Computed values

Mg1.857Mn0.143Si [#225], random mixed crystal by r2SCAN => formation energy -0.18 eV per atom
orthorhombic PtSi [#62], Ir in dilute solid solution by r2SCAN (remark: it replaces Pt; with a chemical potential of -1.38 eV for the replaced atom) => heat of solution from its element -1.82 eV